Formula & Space group & Theory & Formation energy [eV/atom] & measured \\
\hline
D88 Zr5Si3 & - & DFT-r2SCAN & -0.9 & formation enthalpy -576 kJ/mol (298 K) \\
TiW3N4 & Pm-3m & DFT-r2SCAN & -0.3 & - \\
Ni3FeS4 & P-43m & DFT-r2SCAN & -0.5 & - \\
Ti8N5 & P-4m2 & DFT-r2SCAN & -1.6 & - \\
Ca3AsBr3 & Pm-3m & DFT-r2SCAN & -2.0 & - \\
La2ZnBi4 & P-4m2 & r2SCAN+rVV10 & -0.8 & - \\
Y2Sn & Pnma & DFT-r2SCAN & -0.7 & - \\
rhombohedral Sb2Te3 & - & DFT-r2SCAN & -0.1 & formation enthalpy -56.5 kJ/mol (rhombohedral, 298 K) \\
Be2Sn2AsP3 & C2 & DFT-r2SCAN & -0.3 & - \\
tetragonal NaNbO3 & P4/mbm & DFT-r2SCAN & -2.7 & NaNbO3 (Pbcm): formation enthalpy -1315.9 kJ/mol (298 K) \\
Hf6N & P-31m & DFT-r2SCAN & -0.6 & - \\
Zr5VC3 & C2/m & DFT-r2SCAN & -0.6 & - \\
Zn3Al2S6 & C2 & DFT-r2SCAN & -1.1 & - \\
Sc3Ga4 & Immm & DFT-PBEsol & -0.6 & - \\
kagome Fe3Sn2 & - & DFT-r2SCAN & 0.1 & - \\
Hf3Rh2C2 & P-3m1 & DFT-r2SCAN & -0.7 & - \\